Calculated properties

According to LAK, FrYS2 [P63/mmc] has a m_h* (harmonic average over directions) of 0.752 m_0.